Compound; Space group; Case; Method; Remark; Result
Hf4Cr; I4/m; on the lattice of Ta4Cr; DFT (LDA); -; average DOS within approximately ±0.2 eV of the Fermi level 1.067 states/eV per atom
BaPdCdGa; R3m; +1% uniaxial strain along [0001]; hybrid DFT (HSE06); without LO-TO splitting; ω_max(Γ) 161 cm-1
orthorhombic Al4Pd2Zn; Cmmm; -; r2SCAN+SOC; -; cell volume per atom 15.5 Å3/atom
trigonal Zr3SeTe5; P3m1; -0.8% biaxial strain in the (0001) plane; r2SCAN+D3(BJ); -; "length of lattice vector a 3.918 Å; cell parameter along the c axis 20.04 Å; mass density 6.175 g/cm³; mean distance to the closest neighbouring atom 2.848 Å; d_min(Zr–first shell) 2.691 Å; longest center-to-vertex distance in the Zr coordination polyhedron 2.914 Å"
rhombohedral Hf2CS; R-3m; -; hybrid DFT (HSE06); -; "average DOS within approximately ±0.2 eV of the Fermi level 0.239 states/eV per atom; average Fermi velocity 4.763 10⁵ m/s"
trigonal InCu4Au; P3m1; -; DFT (r2SCAN); -; "mass density 10.69 g/cm³; mean distance to the closest neighbouring atom 2.604 Å; length of lattice vector a 2.854 Å; cell parameter along the c axis 12.46 Å; avg. NN distance at the Cu site (12 neighbors) 2.734 Å"
tetragonal PbCdP2; I-42d; -; DFT (PBEsol); without LO-TO splitting; ω_max(Γ) 306 cm-1
monoclinic Y3LaTe4F4; P2/m; -; PET-MAD-S 1.6 (machine-learned potential); -; formation enthalpy -2.86 eV atom⁻¹
tetragonal Zn3CdO4; P-4m2; -; DFT (PBEsol); -; bulk modulus 134 GPa
cubic GaAuCa2; Fm-3m; -; WC; -; "elastic constant C44 38.37 GPa; Hill-averaged Poisson ratio 0.294; longitudinal wave velocity of the polycrystalline aggregate 3.616 km s⁻¹; transverse sound velocity vt of the polycrystalline aggregate 1.953 km s⁻¹; θD^el 227.3 K"
trigonal Ga2Fe2Ge; P-3m1; -; AM05; not the ground state; "average DOS within approximately ±0.2 eV of the Fermi level 1.074 states/eV per atom; DOS spin polarization near EF -61.99 %; largest local spin magnetic moment μ_spin 1.296 μB"
monoclinic SnGeSe4; C2; -2% uniaxial strain along [100]; PET-OMat-S (machine-learned potential); -; cell volume per atom 31.9 Å3/atom
rhombohedral YCl; R-3m; -; HSE03; -; theoretical bandgap energy 0.00 eV
CaRuO4F; C2/m; -; SevenNet-l3i5 (machine-learned potential); -; formation enthalpy -1.70 eV atom⁻¹
rhombohedral Cu3IrMg2; R-3m; -; hybrid DFT (HSE06); -; formation enthalpy -0.22 eV atom⁻¹
monoclinic CdGe2I6; C2/m; -; SCAN+rVV10; -; cell volume per atom 36.1 Å3/atom